Task: estimate the DFT (PBE) result for the neutral point defect As_P in orthorhombic Al₃PAs₂ (space group Imm2, no. 44) (30-atom simulation cell).
Answer: mean outward shift of the defect site's first shell of neighbours 0.066 Å and largest shift of a host atom 0.069 Å

Task: estimate the SCAN result for a thin (101̄0)-oriented layer of Al₆C₃SeS₂ (~10 Å thick ({11-20} of the parent hexagonal lattice), outermost Al replaced by In).
Answer: electron affinity 3.54 eV

Task: estimate the PBEsol+D3(BJ) result for the neutral point defect Sb_As in tetragonal Al₂AsSb (space group P4̄m2, no. 115) (vs. pure elements, 32 atoms/cell) (remark: doubtful: it includes the strain energy of another functional's geometry).
Answer: formation energy 0.37 eV

Q: What does DFT (PBE) give for the (100) surface of Pt2GeSi (space group Pmn21) (3.7 Å film)?
A: The surface energy is 0.84 J/m2.